First-principles data

## K2ScSbTe4 (space group P2/m)
SCAN results
calculated E_gap: 1.29 eV

## Au2Cu3 (space group R-3m), (0001) surface, 7.1 Å film
PBEsol+SOC results
remark: doubtful
DOS within ~0.2 eV of EF: 0.246 states/eV per atom

## K2Li2ThS4 (space group C2/m)
PBEsol results
lowest Γ-point phonon frequency excluding acoustic modes (imaginary reported as negative): 70.65 cm-1

## Y8Ge3TeSe4 (space group R-3m), neutral Ge interstitial, 32-atom cell, from the pure elements
r2SCAN results
E_form: 3.03 eV

## Nb3V4Sn2 (space group P-3m1), (11-20) surface, 9.0 Å film
SG4 results
E_vac − EF: 4.22 eV

## CaHfIr(100) (space group P4/nmm), 9.0 Å slab
r2SCAN results
E_vac − EF: 3.28 eV

## Ru2IrCo2 (space group R3m)
PBEsol results
DOS within ~0.4 eV of EF: 1.333 states/eV per atom
spin polarization near the Fermi level: -6.26 %
largest on-site spin moment: 1.179 μ_B

## germanium(IV) selenide (space group I-42d), neutral Se_Ge defect, in the germanium-rich limit, using a cell of 30 atoms
PBEsol+D3(BJ) results
remark: doubtful: it includes the strain energy of another functional's geometry
E_form: 2.32 eV

## CuPt-ordered In0.5Ga0.5Sb (space group R3m)
PBEsol results
DOS within ~0.2 eV of EF: 0.033 states/eV per atom

## SrMgZnGe2 (space group I-4m2)
PET-MAD-S 1.6 (machine-learned potential) results
Hill shear modulus: 36.09 GPa
Young's modulus (Voigt–Reuss–Hill average): 88.24 GPa
elastic stiffness c11: 107.3 GPa
elastic stiffness c12: 17.37 GPa
elastic stiffness c13: 30.77 GPa
elastic stiffness c33: 104.6 GPa

## KTlAu2Te2 (space group P-3m1)
r²SCAN+SOC results
DOS within ~0.2 eV of EF: 0.030 states/eV per atom

## B19 TiPd (space group Pmma), Zr substituting for Ti, 1 in 16
PBEsol results
substitution energy E_sub: -0.03 eV

## ordered Ta1.5Nb0.5O5 (space group P1), neutral v_O defect (site 1 of 10), 28-atom supercell, referenced to the pure elements
LDA results
remark: doubtful: it includes the strain energy of another functional's geometry
E_form: 7.10 eV

## BaHAt(100) (space group P4/nmm), 9.4 Å slab
HSEsol results
IP: 5.15 eV

## Pd5Zn6 (space group C2/m), Ag_Pd defect (site 3 of 3), substituted fraction x = 1/15
MACE-MPA-0 (machine-learned potential) results
substitution energy E_sub: 1.10 eV

## Pt2CuGa(100) (space group I4/mmm), 6.0 Å slab
r²SCAN+SOC results
surface energy σ: 1.79 J m⁻²